First-principles data

r²SCAN+U gives TlCeCr2O8 in C2/m a magnetisation of 0.053 T.
DFT (r2SCAN) predicts that Y3Rh5Si2 in P4/mbm has an elastic constant (C11) of 217 GPa, an elastic constant (C12) of 96.3 GPa, an elastic constant (C13) of 97.8 GPa, an elastic constant (C33) of 267 GPa, an elastic constant (C44) of 65.8 GPa and an elastic constant (C66) of 75.1 GPa.
r²SCAN+rVV10 shifted to the HSE06 gap gives C9H15GdO12 in Cc a refractive index at 589 nm (at 21° from c) of 1.57, a refractive index at 589 nm (along b) of 1.91 and a refractive index at 589 nm (at 48° from a) of 1.91.
DFT (r2SCAN) gives Sr2MgWN4 in Pmmn an electrons per atom (filled shells, W 5d) of 3.6, a band centre from the valence band top (filled shells, W 5d) of -3.45 eV, an electrons per atom (filled shells, N 2p) of 4.5 and a band centre from the valence band top (filled shells, N 2p) of -2.06 eV.
DFT (r2SCAN) predicts that cubic Laves phase LaRu2 has a colour CIELAB (L*) of 85, a colour CIELAB (a*) of 3, a colour CIELAB (b*) of 8 and a colour CIELAB (C*) of 9.
r²SCAN+rVV10 predicts that Ag2HgSiTeS3 in Cm has a mean electron effective mass of 0.21 electron masses.
r²SCAN+rVV10 gives Sn6Te3Se2S in C2/m a states at the Fermi level of 0.004 per eV per atom.
r²SCAN+rVV10 predicts that C8H14N4O6P2 in P-1 has an electron mass (at 14° from a) of 1.6 m_e and an electron mass (at 15° from the normal to the ac plane) of 3.5 m_e.
r²SCAN+rVV10 gives Tl3BiNp2S6 in C2/m a formation energy of -1.16 eV per atom.
r²SCAN+rVV10 gives Ba2YMg2Bi4 in C2/m an electrons per atom (filled shells, Ba 5p) of 6.0, a band centre from the Fermi level (filled shells, Ba 5p) of -13.93 eV, an electrons per atom (filled shells, Y 4d) of 1.9, an electrons per atom (filled shells, Bi 6s) of 1.8, a band centre from the Fermi level (filled shells, Bi 6s) of -10.49 eV and an electrons per atom (filled shells, Bi 6p) of 4.5.
DFT (r2SCAN) gives Zr2FeZn in P4/mmm a formation energy of -0.15 eV per atom.
DFT (r2SCAN) gives MgTi2Ir2CuAl2 in P-4m2 an interband ε2 (0.5 eV) of 14, an interband ε2 (0.75 eV) of 5.0, an interband ε2 (1 eV) of 3.6, an interband ε2 (1.25 eV) of 6.0, an interband ε2 (1.5 eV) of 15 and an interband ε2 (2 eV) of 27.
DFT (r2SCAN) gives La2Co3CuGe4 in P-4m2 an electrons per atom (filled shells, Cu 3d) of 9.7, a band centre from the Fermi level (filled shells, Cu 3d) of -3.58 eV, an electrons per atom (filled shells, Ge 4s) of 1.4, a band centre from the Fermi level (filled shells, Ge 4s) of -9.05 eV, an electrons per atom (filled shells, Ge 4p) of 3.1 and a band centre from the Fermi level (filled shells, Ge 4p) of -3.19 eV.
r²SCAN+rVV10 gives C9H13NO6S in P21 a shear modulus of 7.3 GPa, a Young's modulus of 19.6 GPa, a Poisson ratio of 0.35, a density of 1.59 g/cm³, a hydrostatic bulk modulus of 20.8 GPa and a universal anisotropy index of 4.3.
DFT (r2SCAN) gives Y4PdSe2S in P2/m a plasma frequency of 2.88 eV, a rms Fermi velocity of 3.96 ×10⁵ m/s, a resistivity times mean free path of 24.9 ×10⁻¹⁶ Ω m², a lowest plasma frequency of 2.59 eV, a highest plasma frequency of 3.32 eV and a resistivity times mean free path along best axis of 19.8 ×10⁻¹⁶ Ω m².
r²SCAN+rVV10 shifted to the HSE06 gap gives RuOCl2 in Immm a refractive index at long wavelengths of 3.37, an electronic permittivity of 11.4, a birefringence at long wavelengths of 2.588, a birefringence at 589 nm of 11.662, an onset of direct absorption at 1 per μm of 2.09 eV and a computed onset above band gap of 0.00 eV.
r²SCAN+rVV10 gives C12H10Br4Hg2N4 in P-1 a mean Bader charge (Hg) of 0.79 e, a mean Bader charge (C) of 0.29 e, a mean Bader charge (N) of -1.07 e, a mean Bader charge (H) of 0.12 e and a mean Bader charge (Br) of -0.48 e.
r²SCAN+U gives K2CoO2 in P21/c a net magnetic moment of 0.00 μB per atom.
DFT (r2SCAN) gives SrLa2Ag6 in P6/mmm an interband ε2 (3 eV) of 5.7 and an interband ε2 (5 eV) of 5.4.
r²SCAN+rVV10 shifted to the HSE06 gap gives LiH2I in Cmcm a refractive index at long wavelengths of 1.73, an electronic permittivity of 3.00, a refractive index at 589 nm of 1.77, a birefringence at long wavelengths of 0.068, a birefringence at 589 nm of 0.073 and a Abbe number of 30.
DFT (r2SCAN) gives LaPd4ZnAl2 in R-3m a quadrupole coupling size (Zn) of 2.44 MHz, a highest NQR line (Zn) of 0.731 MHz, a field gradient Vzz (Al) of 1.76 ×10²¹ V/m², a field gradient's asymmetry (Al) of 0.00, a quadrupole coupling size (Al) of 6.23 MHz and a highest NQR line (Al) of 1.87 MHz.
DFT (r2SCAN) gives RhGa in P213 a reflectance (450 nm) of 38 %, a reflectance (550 nm) of 58 %, a reflectance (633 nm) of 60 % and a reflectance (650 nm) of 60 %.
DFT (r2SCAN) predicts that Ba2Zn(BO3)2 in R-3m has a nearest neighbours (B–O) of 1.39 Å, a nearest neighbours (Zn–O) of 2.14 Å and a nearest neighbours (Ba–O) of 2.74 Å.
r²SCAN+SOC predicts that C18H12FNO3 in P-1 has a valence spin splitting of 0.00 meV, a valence spin splitting coefficient α of 0.00 eV Å, a conduction spin splitting of 0.00 meV and a conduction spin splitting coefficient α of 0.00 eV Å.
DFT (r2SCAN) predicts that FeIrAl2 in P4/mmm has a width of hyperbolic range of 0.00 eV and a mean interband ε2 from 800 to 2500 nm of 27.
DFT (r2SCAN) predicts that Sr3CaBi2O9 in P-1 has an electrons per atom (filled shells, Bi 6s) of 1.0, a band centre from the valence band top (filled shells, Bi 6s) of -8.31 eV, an electrons per atom (filled shells, Bi 6p) of 1.1, a band centre from the valence band top (filled shells, Bi 6p) of -3.53 eV, an electrons per atom (filled shells, O 2p) of 5.1 and a band centre from the valence band top (filled shells, O 2p) of -1.42 eV.
DFT (r2SCAN) gives SrCuInS3 in P21/m a bulk modulus of 58 GPa.
r²SCAN+rVV10 gives Fr2CoCrS4 in Fddd a quadrupole coupling size (S) of 7.21 MHz and a highest NQR line (S) of 3.65 MHz.
DFT (r2SCAN) gives Ni7GaAs2 in I4/mmm a unscreened plasma energy of free electrons of 4.18 eV, a least unscreened plasma energy over polarisations of 3.98 eV, a lowest plasmon of 18.90 eV, a plasmonic quality −ε1/ε2 at 633 nm of 0.48, a sunlight absorbed by an opaque piece of 36 % and a daylight through a 10 nm film of 27 %.
DFT (r2SCAN) gives Li3La2AlSn4 in P-4m2 an electrons per atom (filled shells, Sn 5s) of 1.4, a band centre from the Fermi level (filled shells, Sn 5s) of -7.48 eV, an electrons per atom (filled shells, Sn 5p) of 3.1 and a band centre from the Fermi level (filled shells, Sn 5p) of -2.29 eV.
DFT (r2SCAN) gives Ca6PtAu5 in Cmmm a unscreened plasma energy of free electrons of 6.30 eV, a lowest plasmon of 10.85 eV, a plasmonic quality −ε1/ε2 at 633 nm of 0.19, a sunlight absorbed by an opaque piece of 34 %, a daylight through a 10 nm film of 39 % and a width of hyperbolic range of 0.00 eV.
r²SCAN+SOC gives Tl2SnCl4F2 in C2/m a valence spin splitting of 0.00 meV, a valence spin splitting coefficient α of 0.00 eV Å, a conduction spin splitting of 0.00 meV and a conduction spin splitting coefficient α of 0.00 eV Å.